Compound & Space group & Case & Theory & Remark & Electron mobility μn in the solar cell [cm²/Vs] & μp in the cell [cm²/Vs] \\
\hline
LiMg2BiTe & #160 & light: sun, lifetime: 1, gap: HSE06, bands: semilocal & AMSET (on r2SCAN's bands) & - & 518.9 & 199.5 \\
Cs3LaBi2Se6 & #12 & light: 520, lifetime: 1, gap: HSE06, bands: semilocal & AMSET (on r2SCAN's bands) & - & 4.8 & 3.3 \\
LiMgCdAlTe4 & #82 & light: 450, lifetime: 1, gap: HSE06, bands: semilocal & AMSET (on r2SCAN's bands) & - & 186.8 & 30.3 \\
Pb5SnO8 & #18 & - & AMSET (on r2SCAN's bands) & - & 39.6 & 6.4 \\
chalcopyrite cadmium silicon arsenide & - & light: lamp, lifetime: 1, gap: G0W0, bands: semilocal & AMSET (on r2SCAN's bands) & - & 2408.6 & 357.7 \\
CdZn3Si4As8 & #81 & light: 638, lifetime: 1, gap: HSE06, bands: semilocal, shift: 0.16 & AMSET (on r2SCAN's bands) & with an input set by hand & 829.2 & 411.5 \\
HgZn3Se4 & #121 & light: lamp, lifetime: 1, gap: HSE06, bands: semilocal & AMSET (on r2SCAN's bands) & - & 462.3 & 29.3 \\
BaCu2S2 & Pnma & - & AMSET (on r2SCAN's bands) & - & 19.7 & 21.8 \\
Ir2Si3Te3 & #148 & light: 520, lifetime: 1, gap: HSE06, bands: semilocal & AMSET (on r2SCAN's bands) & - & 76.6 & 560.7 \\
CdGaAlSnP4 & #82 & light: lamp, lifetime: 1, gap: HSE06, bands: semilocal & AMSET (on r2SCAN's bands) & - & 721.1 & 170.0 \\
Ba4As2Te & P-4 & - & AMSET (on r2SCAN's bands) & - & 19.0 & 14.3 \\
Cu3In3Ga2P2S6 & Cm & - & AMSET (on r2SCAN's bands) & - & 825.1 & 33.4 \\
Rb7K2Pt2C4I5 & #11 & - & AMSET (on r2SCAN's bands) & - & 16.2 & 8.8 \\
OsSbSe & #14 & light: sun, lifetime: 1, gap: G0W0, bands: semilocal & AMSET (on r2SCAN's bands) & - & 18.6 & 43.5 \\
CdZn2TeSe2 & #9 & - & AMSET (on r2SCAN's bands) & - & 498.8 & 30.5 \\
Ga7Al4As11 & #44 & light: lamp, lifetime: 1, gap: HSE06, bands: semilocal & AMSET (on r2SCAN's bands) & - & 2916.1 & 262.6 \\
CdAlSbSe & R3m & - & AMSET (on r2SCAN's bands) & - & 582.6 & 179.9 \\
K3Cu3P2 & #166 & light: 638, lifetime: 1, gap: HSE06, bands: semilocal, shift: -0.3 & AMSET (on r2SCAN's bands) & with an input set by hand & 37.5 & 7.9 \\
Bi2Mg10Te7 & Imm2 & light: 520, lifetime: 1, gap: G0W0, bands: semilocal & AMSET (on r2SCAN's bands) & - & 271.8 & 15.0 \\
LiAlGe2As4 & #82 & light: sun, lifetime: 1, gap: HSE06, bands: semilocal & AMSET (on r2SCAN's bands) & - & 932.4 & 248.3 \\
RhSCl & #166 & - & AMSET (on r2SCAN's bands) & - & 24.3 & 6.1 \\
Zn2InPTe2 & Imm2 & light: sun, lifetime: 1, gap: HSE06, bands: semilocal & AMSET (on r2SCAN's bands) & - & 848.5 & 123.3 \\
TaOI2Br & #12 & - & AMSET (on r2SCAN's bands) & - & 1.0 & 8.0 \\
MgIn2Te4 & I-4 & light: 520, lifetime: 1, gap: G0W0, bands: semilocal & AMSET (on r2SCAN's bands) & - & 241.7 & 38.0 \\
PbSn6GeS8 & #6 & - & AMSET (on r2SCAN's bands) & - & 142.9 & 31.3 \\
AgGa3As2Se2 & #115 & - & AMSET (on r2SCAN's bands) & - & 2313.0 & 74.4 \\
LiCd2InTe4 & #82 & - & AMSET (on r2SCAN's bands) & - & 277.6 & 35.6 \\
Ga6AlAs7 & I-4m2 & - & AMSET (on r2SCAN's bands) & - & 5639.4 & 290.4 \\
SrAg2O2 & #141 & light: 405, lifetime: 1, gap: HSE06, bands: semilocal & AMSET (on r2SCAN's bands) & - & 8.7 & 4.0 \\